DFT results

compound & case & method & remark & result \\
\hline
F⁻-mediated splitting of SiF₃-NHCH₃ (SiCN model cluster) at its Si–N bond under aqueous conditions & 3 extra explicit H2O, [etchant] = 1 M, associative pathway & LC-ωPBE-D3(BJ)/SMD//B3LYP-D4 & this method missed its lab check; the change with temperature is unreliable; ωB97M-V's Si-N barriers are far below those from measured etch rates & log₁₀(k_TST/s⁻¹) per bond (80 °C, [etchant] = 1 M) 5.6 \\
F₂/hydroxylated m-HfO₂(001), bridging OH density 7.6 nm⁻² & coverage 0.95 per nm², reacted: split into 2 × F (on Hf), 1 F-F bond opened & HSE06-D3//r2SCAN+rVV10 & not checked against measurements; other products may be lower & E_ads for reactive adsorption from the gas phase (negative if exothermic) -3.95 eV \\
Ta atom inserted into amorphous InGaZnO₄ & in charge state +5, mean value across supercells & r2SCAN & a learned potential made the glass & Bader atomic charge of Ta at the migration starting point 3.04 e; total spin moment at the initial state (IS) of the hop 0.0 Bohr magnetons; nearest-neighbour distance of Ta in the initial state of migration 1.90 angstrom; host strain energy at the start of the migration path 10.09 eV \\
theta-aluminum oxide & migration of the Be interstitial, path: the lowest for long-range travel along one line, charge +2 & HSE06 & a rival form or path lies close; not checked against measurements & migration volume ΔV_m = ∂E_m/∂P -0.8 Å³; dE_m/dε for in-plane biaxial strain, (001) plane (ε > 0 in tension) 123 meV/%; slope of the hopping barrier versus tensile strain for uniaxial loading along [100] 107 meV/% \\
amorphous phase of GeSe₂ & reaction Se-Se + HBr → Se-Br + H-Se of one molecule with one Se-Se bond, one bond chosen as typical (2.35 Å), attacked Se coordinated by 1 Se and 1 Ge, leaving Se by 1 Se and 1 Ge, angle to the bond 91° & transition-state theory on r2SCAN+rVV10 & not checked against measurements; a learned potential made the glass; may be several orders of magnitude too high; includes a lasting rearrangement of the glass; no tunnelling or back reaction & base-10 logarithm of the per-bond reaction rate in s⁻¹ under equilibrium with the gas phase (p = 1 bar, T = 25 °C) -12.5 \\
a regular Si-Si bond with added Cl near the interface of nitrided SiO2 on Si(001) & 1.2 Å into the Si from interface 1 & HSE06 & one site in one model; not checked against measurements & energy of the passivation reaction with respect to free Cl₂ molecules, for a Fermi level at the center of the Si bandgap (negative values exothermic) -0.27 eV; reaction energy for passivation by HCl with release of 1/2 H₂ (E_F at Si mid-gap, negative = exothermic) 0.71 eV \\
the reaction CF3C(O)O* → CF3CO* + O* on Ir(100) & - & RPBE//rev-vdW-DF2 & - & activation barrier relative to the adsorbed reactant 0.96 eV \\
P21/c monoclinic phase of HfO₂ with Al dopants at 12.5% of cation sites and charge-neutralizing O vacancies at 3.12% of sites & in-plane cell vectors of the polar phase's (001) plane scaled by -2% biaxial strain, own orientation of lowest energy, one special quasi-random Hf₂₈Al₄O₆₂ cell & HSE06 on r2SCAN+rVV10 geometries & not checked against measurements; a more distorted form of the stress-free polar phase is lower & top of the occupied states relative to that of the polar orthorhombic Pca2_1 film, anion-aligned -0.05 eV; anion-aligned conduction band edge, with the polar Pca21 film's conduction band edge as zero 0.10 eV \\